Computed values

When Th2SiP6O21 (space group P21) is calculated with PET-MAD, harmonic, on a structure that the potential relaxed and DFT didn't, the minimum optical mode frequency at Γ from a machine-learning force field (MLFF, imaginary modes negative) is 34 cm⁻¹, the maximum phonon frequency at Γ from a machine-learned interatomic potential (no NAC) is 1249 cm⁻¹, the lowest cell-doubling zone-boundary phonon frequency (MLIP, imaginary modes shown as negative) is -3 cm⁻¹ and the maximum phonon frequency (machine-learning potential) is 1256 cm⁻¹.

We ran a learned potential, harmonic, on a structure that the potential relaxed and DFT didn't on Na5LiAl2F12 (space group R3) and found that its minimum optical mode frequency at Γ from a machine-learning force field (MLFF, imaginary modes negative) is 71 cm⁻¹, its maximum phonon frequency at Γ from a machine-learned interatomic potential (no NAC) is 694 cm⁻¹, its lowest cell-doubling zone-boundary phonon frequency (MLIP, imaginary modes shown as negative) is 45 cm⁻¹, its largest imaginary phonon frequency from a machine-learning potential (given as negative, 0 if none) is 0 cm⁻¹, its maximum phonon frequency (machine-learning potential) is 696 cm⁻¹ and its average vibrational frequency calculated with a machine-learned force field is 298 cm⁻¹.

When Sr4Ti5P2O9 (space group P4/mmm) is calculated with a learned potential, harmonic, on a structure that the potential relaxed and DFT didn't, the minimum optical mode frequency at Γ from a machine-learning force field (MLFF, imaginary modes negative) is 69 cm⁻¹, the maximum phonon frequency at Γ from a machine-learned interatomic potential (no NAC) is 660 cm⁻¹, the lowest cell-doubling zone-boundary phonon frequency (MLIP, imaginary modes shown as negative) is 40 cm⁻¹, the largest imaginary phonon frequency from a machine-learning potential (given as negative, 0 if none) is 0 cm⁻¹, the maximum phonon frequency (machine-learning potential) is 739 cm⁻¹ and the average vibrational frequency calculated with a machine-learned force field is 301 cm⁻¹.

We ran PET-OMAD, harmonic (on a structure that the potential relaxed and DFT didn't) on tetragonal beryllium zinc tin antimonide BeZnSn2Sb4 (space group P-42m) and found that its minimum optical mode frequency at Γ from a machine-learning force field (MLFF, imaginary modes negative) is 44 cm⁻¹, its maximum phonon frequency at Γ from a machine-learned interatomic potential (no NAC) is 456 cm⁻¹, its lowest cell-doubling zone-boundary phonon frequency (MLIP, imaginary modes shown as negative) is 31 cm⁻¹, its largest imaginary phonon frequency from a machine-learning potential (given as negative, 0 if none) is 0 cm⁻¹, its maximum phonon frequency (machine-learning potential) is 457 cm⁻¹ and its average vibrational frequency calculated with a machine-learned force field is 158 cm⁻¹.